a free-standing (010) film of 6 cation layers cut from non-polar orthorhombic (Pbcn) HfO2 (indexed on a 4.9 × 5.7 × 5.2 Å cell, bare) was studied in r2SCAN+rVV10 (remark: this method missed its lab check), where its relative change in interlayer spacing from the bulk value for cation layers 1 and 2 (layer 1 at the surface, mean of the two faces) equals -2.1 %, its relative change in interlayer spacing from the bulk value for cation layers 2 and 3 (layer 1 at the surface, mean of the two faces) equals -0.5 % and its relative change in interlayer spacing from the bulk value for cation layers 3 and 4 (layer 1 at the surface, mean of the two faces) equals -0.3 %. Within HSE06 hybrid DFT, near-interface oxygen vacancy in a-Al₂O₃/a-SiO₂ (z = 0.5 Å into a-Al₂O₃ (z = 0 at interface 2), bonding neighbors: 3 Al) (remark: one site in one model) is found to have an integrated spin density in charge state +1 of 1 Bohr magnetons, a shortest Al-Al distance across the vacancy in charge state +1 of 2.97 Å and a largest atomic Hirshfeld spin population, on Al, charge state +1 of 0.53 Bohr magnetons. Within r2SCAN+rVV10, the reaction [C5H4N]* + Ru(chd)(CO)3 → [C5H4N]Ru(chd)(CO)2* + CO (Ru(chd)(CO)3 = tricarbonyl(1,3-cyclohexadiene)ruthenium) at a full inhibitor layer of pyridine (bound by pyridine → C5H4N* + ½ H2; 4.5 per nm²), less one molecule per cell, on clean TiN(100) (supercell area of 1.78 nm²) (remark: not checked against measurements; a spectator ligand has slipped on or left its metal; from a constrained structure, not a true saddle; other bonds change too) is found to have a transition-state energy relative to the separated reactants of 2.00 eV and an activation energy Ea referenced to the adsorbed state of 2.57 eV. Within ωB97M-V//ωB97X-D3(BJ), the gas-phase dissociative electron attachment e⁻ + HfMe(NMe2) → HfMe + NMe2⁻ (remark: not checked against measurements; the spin-orbit correction may lower a closed shell slightly too much) is found to have a thermochemical threshold at 0 K of 3.46 eV.